r2SCAN+rVV10 predicts that CF2 adsorbed on F-terminated Si(100)-(2×1) with one F per dimer atom (coverage 0.85 per nm², reacted: its C on 2 Si, inserted into a surface bond, and in the surface 1 Si-Si bond opened) (remark: not checked against measurements; other products may be lower) has a reactive adsorption energy from the gas (negative if exothermic) of -2.66 eV.
r2SCAN+rVV10 predicts that adsorbed B2H6 on the hydroxylated (-111) surface of monoclinic HfO2, with 2.3 terminal and 2.3 bridging OH groups per nm² (coverage 0.76 per nm², reacted: 1 of its B on 1 O, 2 of its H on 1 Hf, rearranged, and in the adsorbate 1 B-H bond opened) (remark: not checked against measurements; other products may be lower) has a reactive adsorption energy from the gas (negative if exothermic) of -1.28 eV.
r2SCAN+rVV10 gives dicobalt hexacarbonyl tert-butylacetylene adsorbed on bare Rh(111) (coverage 1.01 per nm², reacted: split into Co2C10H10O4 (on Rh) and 2 × CO (on Rh), 1 C-H and 2 Co-C bonds opened and 1 Co-H bond formed) (remark: this method missed its lab check; other products may be lower) a reactive adsorption energy from the gas (negative if exothermic) of -7.52 eV.
RPBE-D3//r2SCAN+rVV10 gives HCl adsorption on AlN(10-10) bearing Al–OH and N–H terminations, one per top atom (coverage 1.08 per nm², reacted: split into Cl (unbound) and H (on O), 1 Cl-H bond opened) (remark: not checked against measurements; the surface is metastable, as it has a lower form) a reactive adsorption energy from the gas (negative if exothermic) of -0.61 eV.
r2SCAN+rVV10 predicts that HBr adsorbed on W(110), with half a layer of O in threefold hollows (2×1) (coverage 0.88 per nm², reacted: split into Br (on W) and H (on W), 1 Br-H bond opened) (remark: not checked against measurements; other products may be lower) has a reactive adsorption energy from the gas (negative if exothermic) of -2.36 eV.
rev-vdW-DF2//r2SCAN+rVV10 gives H2O2 adsorbed on the hydroxylated bixbyite Y2O3 (111) surface (3.1 bridging OH nm⁻²) (coverage 0.52 per nm², reacted: split into O2H (on Y) and H (on O), 1 O-H bond opened) (remark: not checked against measurements; other products may be lower) a reactive adsorption energy from the gas (negative if exothermic) of -2.02 eV.
rev-vdW-DF2 gives GaCl3 on clean CoSi2(111) with a Si-Co-Si trilayer termination (coverage 0.91 per nm², reacted: split into GaCl2 (on Co and Si) and Cl (on Co and Si), 1 Ga-Cl bond opened) (remark: not checked against measurements; counts from the monomer, though the vapour can be largely dimers; other products may be lower) a reactive adsorption energy from the gas (negative if exothermic) of -2.16 eV.
ωB97M-V//r2SCAN+rVV10 predicts that CF2 adsorbed on α-cristobalite SiO2(101) with 4.9 F per nm² (coverage 0.61 per nm², reacted: CF3 (with F from the surface, on Si)) (remark: not checked against measurements; other products may be lower) has a reactive adsorption energy from the gas (negative if exothermic) of -0.64 eV.